DFT results

## Zr2MoO4(PO4)2 (zirconium molybdenum phosphate) (Pbcn)
r2SCAN shifted to the HSE06 gap results
onset of direct absorption at 1 per μm: 4.82 eV
calculated onset above band gap: 0.11 eV
onset of direct absorption at 10 per μm: 5.29 eV
direct absorption at 589 nm: 0.00 per μm
efficiency of an ideal solar cell 0.5 μm thick by direct absorption: 0.0 %

## LiYCu2P2 (P-3m1)
r2SCAN results
mean Bader basin volume (Li): 3.1 Å³
mean Bader basin volume (Y): 14.6 Å³
mean Bader basin volume (Cu): 13.7 Å³
mean Bader basin volume (P): 22.4 Å³